Computed values

| Crystal | Symmetry | Functional | Remark | Result |
|---|---|---|---|---|
| S₂Tl₂Zn | Ibam, orthorhombic | PET-OMAD-S (machine-learned potential) | without LO-TO splitting | top optical phonon 295 cm-1 |
| ordered Hg₀.₆Zn₀.₄Te | Cm, monoclinic | Stillinger-Weber (force field) | - | volume 31.4 Å³/atom |